First-principles data

[RPBE//rev-vdW-DF2] the reaction H2O* → OH* + H* on Si-terminated tetragonal WSi2(112) precovered with 14.5 O per nm², 1.24 nm² cell (remark: not checked against measurements; the surface itself rearranges; the layer rearranges into a higher form than its reference, and a lower one may exist; the layer rearranges into a lower form than its reference; the layer has a lower arrangement that the search missed; may include a further rebuilding of the surface): surface reaction energy ΔE, each adsorbate in its own cell = -1.16 eV
[RPBE//rev-vdW-DF2] dissociation of adsorbed Al(CH₃CH(CH₂)CH₃)(cyclopentadienyl) into adsorbed Al(CH₃CH(CH₂)CH₃) and adsorbed cyclopentadienyl on the Al-terminated (100) surface of NiAl (remark: this method puts whole depositions too far uphill; an adsorbate's ring lies on the surface, and has nearly left its metal): surface reaction energy ΔE, each adsorbate in its own cell = -1.32 eV
[optB88-vdW//rev-vdW-DF2] loss of one F atom from adsorbed PF₂O to the Co(0001) surface, leaving PFO* and F* (remark: not checked against measurements): surface reaction energy ΔE, each adsorbate in its own cell = 0.29 eV
[rev-vdW-DF2] the reaction HfF4* + SiCl3* → HfF3* + SiCl3F* on Si-terminated HfSi(210) (axes b < c < a) (remark: this method puts whole depositions too far uphill): surface reaction energy ΔE, each adsorbate in its own cell = 2.23 eV
[rev-vdW-DF2] reaction SiH2I2* → SiHI2* + H* on Si-terminated tetragonal MoSi2(112) precovered with 3.6 (Cp) per nm², slab area 1.65 × 10⁻¹⁴ cm² per cell (remark: not checked against measurements; the layer rearranges into a higher form than its reference, and a lower one may exist; the search may have missed a lower arrangement of the layer): surface reaction energy ΔE, each adsorbate in its own cell = 0.15 eV
[RPBE//rev-vdW-DF2] the reaction Al(C2H5)3Cl* + Cu* → Al(C2H5)2Cl* + Cu(C2H5)* on Al/Cu-terminated η2-CuAl(001) (axes b < c < a) (remark: this method puts whole depositions too far uphill): surface reaction energy ΔE, each adsorbate in its own cell = -0.70 eV
[rev-vdW-DF2] the reaction Ir(cyclo[C(CH2)CHCHCHCH])* → Ir* + cyclo[C(CH2)CHCHCHCH]* on Ir(100) (remark: this method puts whole depositions too far uphill; an adsorbate's ring lies on the surface, and has nearly left its metal): surface reaction energy ΔE, each adsorbate in its own cell = 0.02 eV
[rev-vdW-DF2] reaction Mo(N(CH3)2)3(NH)* → Mo(N(CH3)2)2(NH)* + N(CH3)2* on Mo/N-terminated β-Mo2N(001) (remark: this method puts whole depositions too far uphill): surface reaction energy ΔE, each adsorbate in its own cell = 0.10 eV
[optB88-vdW//rev-vdW-DF2] elementary step acacH* → acac* + H* on the (100) surface of rhodium, Hacac: acetylacetone (enol), acac: acetylacetonate (remark: not checked against measurements): surface reaction energy ΔE, each adsorbate in its own cell = 0.02 eV
[r2SCAN+rVV10] H-Ge(110) surface with each top Ge atom singly terminated, etch step (*Ge)(*GeH)GeCl2 + HCl(g) → (*Ge)GeCl3 + *GeH2 (HCl breaking the Ge-Ge chain bond; once the site has reacted with 1 HCl), simulation box with 1.36 nm² in-plane area (remark: not checked against measurements; other bonds change too): E_rxn (product minus isolated reactants) = 0.07 eV
[rev-vdW-DF2//r2SCAN+rVV10] H-terminated 4H-SiC(0001) (one H per surface Si atom), etch step (*C)3SiH + Cl(g) → (*C)3Si• + HCl(g) (Cl• taking H), simulation box with 0.98 nm² in-plane area (remark: not checked against measurements; on the hexagonally stacked one of this polytype's two terraces; without the halogen atom's spin-orbit coupling): ΔE_rxn with reactants and products at infinite separation = -0.69 eV
[HSE06-D3(BJ)//r2SCAN+rVV10] OH-covered a-SiO₂ with 4.1 OH nm⁻², reaction O-H* + O-SiHMe2* → (O)2SiMe2* + H2 (later ligand exchange; following O-H* + SiH2Me2 → O-SiHMe2* + H2; the grafted Si is bonded to one O of the surface), slab model with a 1.45 nm² lateral cell (remark: not checked against measurements; one patch of a glass that a learned potential made): reaction energy with products at infinite separation = -0.46 eV, surface reaction energy excluding product desorption = -0.53 eV, product desorption energy = 0.07 eV
[rev-vdW-DF2//r2SCAN+rVV10] otherwise H-covered Si(110), reaction F* + H* → HF(g) (recombinative desorption) at two top atoms that face each other across a trough (Si-F and Si-H), 1.25 nm² cell (remark: not checked against measurements): reaction energy with products at infinite separation = 3.22 eV, surface reaction energy excluding product desorption = 2.98 eV, product desorption energy = 0.24 eV
[RPBE//rev-vdW-DF2] the reaction SiH3CH3* → CH3* + SiH3* on Co/Si-terminated CoSi(100) precovered with 3.4 CH2CHCH2 per nm², 1.17 nm² cell (remark: not checked against measurements; the layer rearranges into a higher form than its reference, and a lower one may exist): surface reaction energy ΔE, each adsorbate in its own cell = 0.53 eV
[PBE0-D3(BJ) on r2SCAN+rVV10 geometries] glassy MgAl₂O₄, reaction Al-O + HF → Al-F + H-O of one molecule with one Al-O bond, min. found across such bonds (remark: the same calculation in r2SCAN+rVV10 missed its lab check on reaction energies; a learned potential made the glass; the search is unsure in glasses with a metal; the attacked bond doesn't fully break; includes a lasting rearrangement of the glass): ΔrE relative to the infinitely separated molecule and glass, negative if exoergic = -2.06 eV
[optB88-vdW//rev-vdW-DF2] the reaction AlH(CH3)2* → Al(CH3)2* + H* on Al/Sc-terminated Al3Sc(111) precovered with 8.6 CH3 per nm², 1.16 nm² cell (remark: this method puts whole depositions too far uphill): surface reaction energy ΔE, each adsorbate in its own cell = 0.05 eV
[RPBE//rev-vdW-DF2] the reaction SiF2* → SiF* + F* on Si-terminated ZrSi2(021) (axes c < a < b) (remark: not checked against measurements): surface reaction energy ΔE, each adsorbate in its own cell = -0.15 eV
[r2SCAN+rVV10] OSG (SiCOH) with one methyl group per three Si atoms (modeled as Si₃₀C₁₀O₅₅H₃₀), reaction Si-O + H2S → Si-SH + H-O of one molecule with one Si-O bond, one representative site, d(Si–O) = 1.6 Å, ∠Si–O–Si = 145°, attacked Si bound to 4 O, leaving O to 2 Si (remark: this method missed its lab check on reaction energies; the glass is a bond-switching model): ΔrE relative to the infinitely separated molecule and glass, negative if exoergic = 1.23 eV
[rev-vdW-DF2] the reaction Ti(cyclo[CCHCHCHCH])(CH3)2(Cp)* → Ti(CH3)2(Cp)* + cyclo[CCHCHCHCH]* on Si/Ti-terminated Ti5Si3(0001) (remark: this method puts whole depositions too far uphill; the program warned about an electronic state; an adsorbate's ring lies on the surface, and has nearly left its metal): surface reaction energy ΔE, each adsorbate in its own cell = -1.84 eV
[rev-vdW-DF2] elementary step COOH* → CO₂* + H* on CO-covered Ru(101̄5) with 8.9 preadsorbed CO per nm², slab area 1.35 × 10⁻¹⁴ cm² per cell (remark: not checked against measurements; the layer rearranges into a higher form than its reference, and a lower one may exist; the search may have missed a lower arrangement of the layer): surface reaction energy ΔE, each adsorbate in its own cell = -0.17 eV
[r2SCAN+rVV10//rev-vdW-DF2] the reaction Al(dmap)(CH3)* → Al(dmap)* + CH3* on Al-terminated Ni2Al3(10-11), dmap: 1-dimethylamino-2-propoxide (remark: this method puts whole depositions too far uphill): surface reaction energy ΔE, each adsorbate in its own cell = -0.02 eV
[rev-vdW-DF2] the reaction Al(CH3)* → Al* + CH3* on Al-terminated D023-ZrAl3(110) (remark: this method puts whole depositions too far uphill): surface reaction energy ΔE, each adsorbate in its own cell = 0.13 eV
[RPBE//rev-vdW-DF2] reaction Sc(N(CH3)2)3* + H* → Sc(N(CH3)2)2* + HN(CH3)2* on Sc/Si-terminated ScSi(010) (axes c < a < b) (remark: this method puts whole depositions too far uphill): surface reaction energy ΔE, each adsorbate in its own cell = 0.90 eV
[rev-vdW-DF2] the reaction Ru(dmbd)(CO)3* → Ru(CO)3* + dmbd* on Al/Ru-terminated RuAl(110), dmbd: 2,3-dimethylbutadiene (remark: this method puts whole depositions too far uphill): surface reaction energy ΔE, each adsorbate in its own cell = -1.27 eV